GGA-PBEsol predicts that tetragonal As2 Ni4 Zr1 in P42/mnm has a lattice parameter a of 6.991 Å, a c of 3.711 Å, a mass density of 8.714 g cm⁻³, a mean nearest-neighbour distance of 2.394 Å and a smallest interatomic separation of 2.326 Å.
HSEsol predicts that a neutral Fe antisite on the Bi site in rhombohedral bismuth iron oxide in R3c (30-atom cell) has a computed widest DOS gap near the Fermi level EF of 2.495 eV, a computed energy gap between occupied and unoccupied states of 2.495 eV, a net spin magnetization integrated over the cell of 5 μB and a largest on-site spin moment of 4.193 μB.
GGA-PBE predicts that the (11-20) surface of ScAlO3 in R-3 (5.1 Å film) has a specific surface energy of 1.4 J m-2.
PET-MAD-S 1.6 (machine-learned potential) predicts that a neutral Li-site vacancy in rhombohedral Li1 Sb1 Te2 in R-3m (under -1% of biaxial strain in the (0001) plane (on the ordered crystal's own axes), 28-atom cell, from the pure elements) has a formation energy of 1.5 eV.